Calculated properties

LAK on r²SCAN geometries predicts that an O atom (bonded to 1 In and 3 Zn at 1.99 to 2.21 Å) in amorphous In-Ga-Zn oxide (In:Ga:Zn = 1:1:4) (defect-free, quenched sample 6) (remark: such values missed their lab check; a learned potential made the glass) has a quadrupole coupling C_Q of ¹⁷O of -2.57 MHz.

PBEsol predicts that a single tin adatom at an A-type step, with its square microfacet, on Pt(111) has a distance to the nearest Pt atom (at the step's foot) of 2.71 Å, a Bader charge (at the step's foot) of 0.82 e and a magnitude of its Hirshfeld spin moment (at the step's foot) of 0.00 μB.

r2SCAN predicts that an In atom (with a share of the trapped electrons; neighbours O at 2.15, 2.24 and 2.32 Å; nearest metal Ga at 2.67 Å; 4.01 Å from the defect) at interstitial H (charge -1; as a hydroxyl; nearest metals Ga at 2.4 Å, In at 2.7 Å, Ga at 2.8 Å, Ga at 3.0 Å and Ga at 3.0 Å) in non-crystalline In–Ga–Zn oxide with [In]:[Ga]:[Zn] = 3:2:1 (remark: a learned potential made the glass; metals trap two of the electrons, and in HSE06 such forms are almost never as stable as charge +1) has a gain of s electrons in the atom's sphere (relative to the same atom without the defect) of 0.26.

rev-vdW-DF2 predicts that the reaction Co(CH2CHCH2)(CO)3* → Co(CH2CHCH)(CO)3* + H* on Si-terminated CoSi2(111) precovered with 8.1 H per nm² (1.49 nm² cell) (remark: this method missed its lab check on clean surfaces' barriers; the layer has a lower arrangement that the search missed; the barrier may be far too high, as the path may not begin at the reactant's lowest pose) has an activation barrier from the adsorbed reactant of 0.96 eV.

r²SCAN+rVV10 predicts that the reaction Sn-O-H* + GaMe3 → Sn-O-GaMe2* + CH4 (next cycle's ligand exchange; following O-H* + SnCl4 → O-SnCl3* + HCl and then O-SnCl3* + H2O → O-SnCl2(OH)* + HCl and then O-SnCl2(OH)* + H2O → O-SnCl(OH)2* + HCl and then O-SnCl(OH)2* + H2O → O-Sn(OH)3* + HCl; the grafted Sn is bonded to one O and one OH of the surface) on (101) face of α-cristobalite (SiO2) bearing 4.9 single silanols (≡Si–OH) per square nanometre (1.63 nm² cell) (remark: the starting surface has a lower form) has a length of the new Ga-O bond in the product of 1.95 Å.

HSE06 predicts that oxygen vacancy in amorphous Sn–Zn–O (Sn:Zn = 1:2) (mean over 6 sites with 1 Sn + 3 Zn around the O site) (remark: a learned potential made the glass; probably too shallow; leaves out levels buried in the valence band; some of its traps are shallow in r2SCAN, and may ionise in a larger cell) has a filled Kohn-Sham defect level relative to the conduction band minimum (charge 0) of -1.26 eV.

HSE06 gives an N vacancy near the interface of Si3N4 on polar Al0.25Ga0.75N surfaces (5.9 Å into the Al0.25Ga0.75N from interface 2, the N face, (000-1), of Al0.25Ga0.75N against Si3N4, at a site bonded to 2 Al + 2 Ga, Fermi level at the VBM of Al0.25Ga0.75N, against N2 molecules) (remark: one site in one model; not checked against measurements) a formation energy (charge +1) of 1.62 eV, a formation energy (charge 0) of 5.00 eV and a formation energy (charge -1) of 8.58 eV.

r²SCAN with HSE06 band edges predicts that Pb on Ce's site in ceria (CeO2) (in the growth that favours it most, with chemical potentials relative to the elements of -1.39 eV for Pb and -8.97 eV for Ce) (remark: not converged with the cell's size; not checked against measurements) has a formation energy with Fermi level at valence band top (charge +4) of -0.87 eV.

HSE06 predicts that C-site Mg (Mg_C) in 3C-SiC (neutral, Mg relaxed off the site, like an interstitial beside a vacancy) (remark: from a small supercell, whose images affect the defect strongly) has an on-site force constant of Mg (softest direction) of 14.7 eV/Å², an on-site force constant of Mg (intermediate direction) of 21.9 eV/Å² and an on-site force constant of Mg (stiffest direction) of 21.9 eV/Å².

LAK on r²SCAN geometries gives a Ga atom (with a share of the trapped electrons; neighbours O at 1.89, 1.95, 2.01 and 2.06 Å; nearest metal Ga at 2.48 Å; 1.63 Å from the defect) at an O vacancy with one H 2.9 Å away (charge -1; as H on metal; the missing O was bonded to 3 Ga; the metals nearest to the vacant site are Ga at 1.6 Å, Ga at 1.6 Å, Ga at 2.1 Å, Ga at 3.4 Å and Ga at 3.4 Å) in Ga-Zn-O in the amorphous phase (Ga:Zn at. ratio 5:1) (remark: such values missed their lab check; a learned potential made the glass; metals trap two of the electrons) a quadrupole coupling C_Q of ⁷¹Ga of 20.5 MHz and a field-gradient asymmetry η of 0.79.

r²SCAN+rVV10 on rescaled PBEsol geometries gives the step along [1-10] on the (110) surface of W (Im-3m) (unreconstructed, one layer high) (remark: not checked against measurements; not resolved from the numerical error) a step-step repulsion coefficient A (in an energy per length of A/w² for terraces of width w) of -202 meV Å.

PBEsol predicts that the band of the antisymmetric Al-N stretch of NH bonded to three Al (one mode per cell) at the reacting site before the step O-H* + HfCl4 → O-HfCl3* + HCl on AlN(10-10), with one OH on each top Al and one H on each top N (0.9 nm² cell) (remark: less sure, as it couples to atoms that were held) has a harmonic wavenumber of 645 cm-1.

r²SCAN + one-dimensional multiphonon theory with HSE06 coupling gives As on Zn's site in wurtzite ZnO (P63mc) (net spin 0 μB at charge +3 and 1 μB at charge +2) (remark: one charge is never the lowest (negative U); from an extrapolated curve; near or past the s-wave limit, so it only shows fast capture; such values missed their lab check badly, and real capture can be far faster) a direct multiphonon capture cross-section at 300 K (electron capture at charge +3) of 5.5e-13 cm².

r²SCAN+rVV10 with HSE06 band edges gives Mo at an interstitial site (Mo_i) in orthorhombic Sb2Se3 (Pnma, #62) (in the growth that favours it most, with chemical potentials relative to the elements of -1.3 eV for Mo) (remark: a lower state may be missing; an unsure finite-size correction; not checked against measurements) a formation energy with Fermi level at valence band top (charge +6) of -0.88 eV.

r²SCAN-D4/SMD//B3LYP-D4 gives the aqueous cleavage of the Si-N bond of Si(OH)3-NHSi(OH)3 (a cluster model of silicon nitride) by HF2⁻ with NH4⁺ (3 further explicit waters, etchant at 1 mol/L, its parts already together, an alternative to the lowest path found, associative path) (remark: this method missed its lab check; ωB97M-V's Si-N barriers are far below those from measured etch rates) a Gibbs energy barrier at 25 °C (largest rise from the reactants or any minimum reached first) of 38.3 kJ/mol.

harmonic transition-state theory on RPBE//rev-vdW-DF2 gives the reaction Rh(CH2CHCH2)* + H* → Rh* + CH3CHCH2* on Rh(100) (remark: the saddle is only one stage's, and another may be higher; DFT didn't follow the whole path) a log10 of the forward rate constant in s⁻¹ (200 °C, per site at unit coverages) of 6.8, a log10 of the forward rate constant in s⁻¹ (300 °C, per site at unit coverages) of 8.0, a log10 of the forward rate constant in s⁻¹ (400 °C, per site at unit coverages) of 8.8 and a log10 of the backward rate constant in s⁻¹ (300 °C, per site at unit coverages) of 10.3.

r²SCAN with semicore states gives a Zn atom (bonded to 4 O at 1.94 to 2.03 Å) in non-crystalline In–Ga–Zn oxide with [In]:[Ga]:[Zn] = 1:3:6 (defect-free, quenched sample 5) (remark: such values missed their lab check; a learned potential made the glass) a quadrupole coupling C_Q of ⁶⁷Zn of -23.1 MHz.

LC-ωPBE-D3(BJ)/SMD//B3LYP-D4 predicts that Si–Si bond breaking by F⁻ attack on Si(SiH3)(OH)2-SiH3 in water (cluster model for Si) (6 further explicit waters, etchant at 1 mol/L, associative path) (remark: this method missed its lab check) has a Gibbs energy of the product complex relative to the separated reactants (25 °C) of -85.6 kJ/mol.

r²SCAN+rVV10 predicts that the reaction Si-C + H2 → Si-H + H-C of one molecule with one Si-C bond in a-SiCN:H with 21 at.% H (modeled as Si46N32C26H28) (at one 1.91 Å bond picked as typical, with the attacked Si bonded to 2 N and 2 C, and the leaving C to 1 H and 3 Si at angles of 97°, 112° and 127° to the bond) (remark: the glass is a bond-switching model; other bonds change too; this glass's gap and easiest reactions may be those of defects) has a zero-point correction to the transition-state energy (relative to the free gas and the empty glass) of 0.14 eV.

harmonic transition-state theory on rev-vdW-DF2 gives the reaction RuF5* + H* → RuF4* + HF* on Ru/Si-terminated CsCl-type RuSi(110) precovered with 10.3 H per nm² (0.97 nm² cell) (remark: this method missed its lab check on clean surfaces' barriers; the layer rearranges into a higher form than its reference, and a lower one may exist; it may split as it lands; an adsorbed state may be short-lived; the barrier may be far too high, as the path may not begin at the reactant's lowest pose; the surface itself rearranges; a lower path, on which other bonds change too, may exist; may be too fast, as any rise to the separated fragments isn't counted) a log10 of the forward rate constant in s⁻¹ (200 °C, per site at unit coverages) of -13.2, a log10 of the forward rate constant in s⁻¹ (300 °C, per site at unit coverages) of -8.9 and a log10 of the forward rate constant in s⁻¹ (400 °C, per site at unit coverages) of -5.8.

r²SCAN with a full core hole predicts that an O atom (neighbours In at 2.06 Å (which has 6 O), In at 2.07 Å (6 O), In at 2.20 Å (6 O)) in In-Zn-O in the amorphous phase (In:Zn at. ratio 5:1) (defect-free, quenched sample 3, 1 eV broadening, energy scale calibrated to ZnO's measured peak) (remark: such values missed their lab check; a learned potential made the glass) has an onset of the O K-edge absorption (where the cross-section reaches 0.25 Mb) of 531.41 eV, a centroid of the O K-edge absorption (over 528 to 548 eV) of 538.27 eV, a peak energy of the O K-edge absorption (1st of 2 peaks) of 533.1 eV and a peak energy of the O K-edge absorption (2nd of 2 peaks) of 536.4 eV.

TASK gives a Ga vacancy near the In0.5Ga0.5As(110)/Al2O3 interface (1.0 Å into the In0.5Ga0.5As from interface 1, the upper (110) face of In0.5Ga0.5As against Al2O3, at a site bonded to 3 As + 1 O) (remark: one site in one model; one charge is only metastable; the defect moves or rebonds away from this site; includes a wider rearrangement of the stack; not converged with the cell's size; the same calculation in HSE06 missed its lab check) a transition level above valence band of In0.5Ga0.5As (+3/+2) of -0.65 eV, a transition level above valence band of In0.5Ga0.5As (+3/+1) of -0.56 eV and a transition level above valence band of In0.5Ga0.5As (+2/+1) of -0.46 eV.

PBE0-D3(BJ)/SMD//B3LYP-D4 gives aqueous-phase Ge–O bond scission in the cluster model Ge(GeH3)(OH)2–OGeH3 of native GeOx, etchant HF2⁻ (3 further explicit waters, etchant at 1 mol/L, associative path) (remark: this method missed its lab check) a Gibbs energy of the reactant complex relative to the separated reactants (25 °C) of 13.8 kJ/mol, a Gibbs energy of the first transition state relative to the separated reactants (Ge-F forms, 25 °C) of 43.7 kJ/mol, a Gibbs energy of the intermediate relative to the separated reactants (adduct, 25 °C) of 38.0 kJ/mol, a Gibbs energy of the second transition state relative to the separated reactants (Ge-O breaks and H transfer, 25 °C) of 49.3 kJ/mol and a Gibbs energy of the product complex relative to the separated reactants (25 °C) of 26.2 kJ/mol.

r2SCAN gives K interstitial in a-Y2Si2O7 (charge +1, mean over cells) (remark: a learned potential made the glass) a Bader charge of K (at the transition state of migration) of 0.81 e, a net spin moment (at the transition state of migration) of 0.0 μB, a distance from K to its nearest atom (at the transition state of migration) of 2.33 Å and a strain energy of the glass (at the transition state of migration) of 2.58 eV.